DFT results

Within VASP (PBEsol with hybrid band edges), SnSe, doped with 10^17.5 cm⁻³ Na, grown at 400 °C with anion share 1 (remark: in holes, at the solubility limit) is found to have a log10 of the doping limit in cm⁻³ of 19.78.

Ge, doped with 10^20.35 cm⁻³ Ga, grown at 400 °C with 10^−1 bar of hydrogen, annealed at 300 °C was studied in HSE (25% exact exchange in Si, 33% in Ge) defect energies in mass action (remark: in holes, at the solubility limit), where its log10 of the doping limit in cm⁻³ equals 20.21.